Computed values

CH3I adsorbed on Mo/Si-terminated tetragonal MoSi2(110)
functional: rev-vdW-DF2
ΔZPVE on adsorption: 0.02 eV
net Bader charge of the adsorbate: 0.04 e
adsorption-induced work function shift Δφ for a surface area of 1.25 nm² per adsorbate: -0.51 eV
highest-frequency harmonic mode of the adsorbate: 3101 cm⁻¹

an extra S atom in amorphous Ta36Si14N50, mean over cells, no tunneling
functional: RPBE + harmonic transition-state theory on rescaled r²SCAN geometries and vibrations
remark: not checked against measurements; a cell of the glass isn't fully settled; the settled glass's own saddles weren't calculated, which makes the barrier unsure; a most stable site has a host atom moved to another place, and a lower one may have been missed; mostly host atoms move at a saddle, so the prefactor is poor; leaves out a cell with no converged saddle; for H in metallic glasses such barriers are mostly above the measured ones; a learned potential made the glass; may be off by several orders of magnitude
common logarithm of the diffusion coefficient D (m² s⁻¹) at 25 °C: -65.9
common logarithm of the diffusion coefficient D (m² s⁻¹) at 100 °C: -54.0
common logarithm of the diffusion coefficient D (m² s⁻¹) at 400 °C: -33.0

diamond-cubic Ge (Fd-3m), Sb on Ge's site next to a vacancy of Ge, at the measured lattice, charge 0, spin 1/2, about Cs symmetry
functional: DD-PBE0 on HSE06 geometries
combined contribution of all germanium atoms to the net spin magnetisation: 0.99 electrons
combined contribution of all antimony atoms to the net spin magnetisation: 0.01 electrons

HZO (Pc), N-Sc pair (NO–ScHf), polar orthorhombic phase, Hf and Zr in alternate (001) planes, charge +3, spin 1/2, on the O site with 2 Hf and 1 Zr at a mean 2.11 Å, about C1 symmetry, nucleus: Sc with 6 O at 1.96 to 2.25 Å and 1 N at 2.29 Å, part of the defect, 2.29 Å from the atom with the most spin
functional: DD-PBE0 on HSE06 geometries
remark: not checked against measurements
scandium-45 quadrupole coupling constant (QCC): -31.7 MHz